DFT results

## α-AlF3(01-12) at its fivefold-coordinated site, reaction Al* + 3 F* + THF(g) → Al vacancy + AlF3(THF)(g) at a top Al atom (originally bonded to 5 F), in-plane supercell area: 1.92 nm2
rev-vdW-DF2//r2SCAN+rVV10 results
remark: not checked against measurements
energy of the overall reaction per atom removed: 3.16 eV